Calculated properties

Ca$_2$Mg$_3$Ir$_2$ (C2/m) by r2SCAN → magnitude of the Ir quadrupole coupling constant 290 MHz, Ir NQR frequency ν$_{NQR}$ (highest line) 165 MHz
Sr$_2$Ir$_3$AuSb$_4$ (P$\bar{4}$m2) by r2SCAN → magnitude of the Au quadrupole coupling constant 28.2 MHz, Au NQR frequency ν$_{NQR}$ (highest line) 14.1 MHz
La$_2$Pt$_4$AuGe$_3$ (P$\bar{4}$m2) by r2SCAN → magnitude of the Au quadrupole coupling constant 149 MHz, Au NQR frequency ν$_{NQR}$ (highest line) 74.7 MHz
ScIrGa$_2$ (P2$_1$/m) by r2SCAN → magnitude of the Ir quadrupole coupling constant 257 MHz, Ir NQR frequency ν$_{NQR}$ (highest line) 130 MHz
La8CoIrPt2 (P2/m) by r2SCAN → magnitude of the Ir quadrupole coupling constant 495 MHz, Ir NQR frequency ν$_{NQR}$ (highest line) 261 MHz, electric field gradient V$_{zz}$ at Pt -35.8 ×10²¹ V/m², EFG asymmetry parameter η at the Pt site 0.57
KHgSnBr$_5$ (C2/c) by r2SCAN+rVV10 → magnitude of the Hg quadrupole coupling constant 91.9 MHz, Hg NQR frequency ν$_{NQR}$ (highest line) 47.5 MHz
La$_2$Pt$_4$AuGa$_3$ (P$\bar{4}$m2) by r2SCAN → magnitude of the Au quadrupole coupling constant 34.6 MHz, Au NQR frequency ν$_{NQR}$ (highest line) 17.3 MHz
InIrO4 (P21/c) by r2SCAN → magnitude of the Ir quadrupole coupling constant 610 MHz, Ir NQR frequency ν$_{NQR}$ (highest line) 333 MHz